Compound; Symmetry; Case; Method; Remark; Result
(100) MoTa4 surface; I4/m; 10.9 Å thick; HSE06; doubtful: it includes the strain energy of another functional's geometry; specific surface energy 3.1 J/m^2
(110) PdTi surface; P4/mmm; 21.7 Å thick; MACE-MPA-0 (machine-learned potential); -; specific surface energy 1.7 J/m^2
Ba2Pt5Si; I4mm; Pb substituting for Si, 1 in 4; PET-MAD-S 1.6 (machine-learned potential); -; substitution energy E_sub 2.1 eV
(100) Al2AgZr2 surface; P4/mbm; 16.6 Å thick; r²SCAN; -; "mean distance to the closest neighbouring atom 2.689 angstrom; film thickness measured between the outermost atomic centers 15.53 angstrom; shortest nearest-neighbor distance 2.557 angstrom"